First-principles data

Compound, Symmetry, System, Theory, Remark, Result
WMoS3Se, "P3m1, trigonal", "phosphorus replacing sulfur (site 3 of 3), with 16.7% phosphorus", r2SCAN meta-GGA, -, calculated E_LUMO − E_HOMO 0.000 eV
Hg2Zn2S3Se, P3m1, "Sb substituting for S (next to 1 Hg and 3 Zn), 1 in 12", DFT (PBEsol), -, calculated E_LUMO − E_HOMO 0.000 eV
In3As2Sb, "Pm, monoclinic", "selenium replacing antimony (site 1 of 2), sublattice concentration 1/4", DFT (PBE), -, calculated E_LUMO − E_HOMO 0.000 eV
β-InSe, P63/mmc, under +1.5% of biaxial strain in the (0001) plane, vdW-DF-C09, -, calculated E_LUMO − E_HOMO 0.030 eV
WMoO6, P4mm, -, DFT-LDA, -, calculated E_LUMO − E_HOMO 0.017 eV
ZnO, F-43m, "Hg substituting for Zn, 1 in 16", DFT (PBE), -, calculated E_LUMO − E_HOMO 0.339 eV
GaAlSbBi, "R3m, rhombohedral", -, mBJ, -, calculated E_LUMO − E_HOMO 0.104 eV
Si3Sn, "P-4m2, tetragonal", "neutral tin-site vacancy, 32-atom supercell at +1.6% (001) epitaxial strain", DFT (PBE), -, calculated E_LUMO − E_HOMO 0.000 eV
SnGeSi10, "Cm, monoclinic", "phosphorus replacing silicon (site 8 of 10), with 10% phosphorus", DFT-LDA, -, calculated E_LUMO − E_HOMO 0.000 eV
TiWN2, "Pmm2, orthorhombic", "neutral tungsten-site vacancy, 32-atom supercell", HSEsol, -, calculated E_LUMO − E_HOMO 0.000 eV
Al2TeSe, -, "Sb substituting for Se in a sheet, 1 in 9", PBE0@PBE, -, calculated E_LUMO − E_HOMO 1.488 eV; M_tot per cell 1 μ_B; maximum local spin moment 0.198 μ_B
Y4Bi3Sb, "Pm-3m, cubic", -, HSE03, -, calculated E_LUMO − E_HOMO 0.000 eV
Ge4SSe3, "Pm, monoclinic", "antimony replacing germanium (site 1 of 4), with 12.5% antimony", rev-vdW-DF2, -, calculated E_LUMO − E_HOMO 0.000 eV
Mg2CdZnO4, "P4mm, tetragonal", "copper replacing zinc, sublattice concentration 1/4", r2SCANh, -, calculated E_LUMO − E_HOMO 1.536 eV; M_tot per cell 1 μ_B; maximum local spin moment 0.659 μ_B
In3GaTeSe3, "P3m1, trigonal", "neutral indium-site vacancy (site 1 of 3), 32-atom supercell", PBE+D3(BJ), -, calculated E_LUMO − E_HOMO 0.000 eV
In2Ga2AlSb5, "Cm, monoclinic", -, r2SCAN+D3(BJ), -, calculated E_LUMO − E_HOMO 0.170 eV
Si6Ge5Sn, "P3m1, trigonal", "neutral silicon-site vacancy (site 4 of 6), 36-atom supercell", DFT (PBE), "doubtful: the moment doesn't fit the electron count, so bands are partly filled on this k-mesh", calculated E_LUMO − E_HOMO 0.000 eV
FeAs2, "Pnnm, orthorhombic", "cobalt replacing iron, sublattice concentration 1/8", HSE06 hybrid DFT, "doubtful: the run may have ended in a false, metastable or unconverged electronic or spin state", calculated E_LUMO − E_HOMO 0.000 eV; M_tot per cell 1 μ_B; maximum local spin moment 1.029 μ_B
Na3BiO4, "P2/c, monoclinic", "lithium replacing sodium (site 3 of 3), sublattice concentration 1/12", PBE0@PBE, -, calculated E_LUMO − E_HOMO 3.343 eV
HfPtSi, "Pnma, orthorhombic", -, r2SCAN meta-GGA, -, calculated E_LUMO − E_HOMO 0.000 eV
Ge9Si, "Cm, monoclinic", "neutral germanium-site vacancy (site 1 of 9), 30-atom supercell", DFT-LDA, -, calculated E_LUMO − E_HOMO 0.000 eV
Zn3GeO4, R3m, -, DFT-LDA, -, calculated E_LUMO − E_HOMO 0.167 eV; calculated largest Eg near the Fermi energy 0.487 eV
C, -, sheet, SCAN, -, calculated E_LUMO − E_HOMO 0.000 eV
InGa3AlAs5, "Imm2, orthorhombic", "silicon replacing arsenic (site 5 of 5), with 20% silicon", DFT (PBE), -, calculated E_LUMO − E_HOMO 0.000 eV
GeSi3, "Cm, monoclinic", "arsenic replacing germanium (site 2 of 2), with 25% arsenic", DFT (PBEsol), -, calculated E_LUMO − E_HOMO 0.000 eV
diamond cubic Si, Fd-3m, "O substituting for Si, 1 in 54", DFT (PBE), -, calculated E_LUMO − E_HOMO 0.000 eV
ZrTiS2Se2, "P3m1, trigonal", "neutral selenium self-interstitial, 24-atom supercell at -3% (0001) epitaxial strain", PBE0, "doubtful: the moment doesn't fit the electron count, so bands are partly filled on this k-mesh", calculated E_LUMO − E_HOMO 0.000 eV; M_tot per cell 1 μ_B; maximum local spin moment 0.317 μ_B
half-Heusler YNiBi, -, -, DFT (PBEsol), -, calculated E_LUMO − E_HOMO 0.197 eV; calculated largest Eg near the Fermi energy 0.207 eV
ferroselite (FeSe2), -, "neutral selenium antisite on the iron site, 24-atom supercell", DFT (PBEsol), "doubtful: the moment doesn't fit the electron count, so bands are partly filled on this k-mesh", calculated E_LUMO − E_HOMO 0.000 eV
InGa3N4, "P3m1, trigonal", "carbon replacing nitrogen (site 3 of 4), with 25% carbon", DFT (PBEsol), -, calculated E_LUMO − E_HOMO 0.000 eV
Ge3Si3N8, "Pm, monoclinic", "neutral silicon-site vacancy (site 3 of 3), 28-atom supercell", DFT (PBEsol), -, calculated E_LUMO − E_HOMO 0.000 eV
MgZn3Te4, "I-42m, tetragonal", "neutral zinc self-interstitial, 32-atom supercell", HSE06@PBE, -, calculated E_LUMO − E_HOMO 0.715 eV